DFT results

With rigid-ion Morse (force field), we obtain for MgGeO$_3$ (space group C2/m) a bulk modulus B$_0$ of 124 GPa. When MgGeO3 (ilmenite, R-3) is measured, the bulk modulus is 187 GPa (powder, isothermal, K' assumed 4, cubic anvil press XRD).
Calculations on TaNb3Mo2 (space group P-3m1) with GGA-PBEsol yield a cell volume per atom of 16.6 Å³ per atom.
Calculations on cotunnite-type CaF$_2$(001) (10.4 Å thick film) with PBE0@PBE yield a CBM depth below vacuum of 0.65 eV.
With r²SCAN, we obtain for rock-salt NaBr(001) (space group Fm$\bar{3}$m) (12.1 Å thick film) an IP of 6.75 eV.